Computed values

According to r2SCAN meta-GGA, the (11-20) surface of Sc2Fe3Al [R-3m] has a surface energy of 1.95 J/m2. According to r2SCAN+rVV10, KSeO2F [P21/m] has an energy of formation of -1.69 eV/atom.